r2SCAN+rVV10 run on β-Mg2V2O7(001) grown on cubic CdSe(110) finished: work of separation = 0.322 J m-2, shortest interatomic distance across the interface = 2.36 Å, interface dipole potential step ΔV = -0.465 eV
r2SCAN with HSE06 band edges run on a-ZrO2 with a HfPt overlayer (remark: a learned potential made the glass; doubtful) finished: p-type Schottky barrier height = 4.16 eV